DFT results

When H_i in amorphous InGaZnO4 with a low mass density of 5.53 g/cm³ (charge state +1, H forms a hydroxyl on an O with two In neighbours (2.19, 2.20 Å), nearest other O 2.54 Å from H) is calculated with r2SCAN meta-GGA (remark: a learned potential made the glass; this method's wavenumbers just missed their lab check), the O-H stretching frequency in the harmonic approximation is 3772 cm^-1, the O–H bond distance is 0.965 angstrom and the net atomic charge of H from Bader analysis is 0.58 e.